Hf5GeN8 (R-3m) | vdW-DF-C09 (remark: doubtful: it includes the strain energy of another functional's geometry) | excess enthalpy over a mechanical mixture of Fd-3m Ge3N4 and Fd-3m Hf3N4 98.03 meV/atom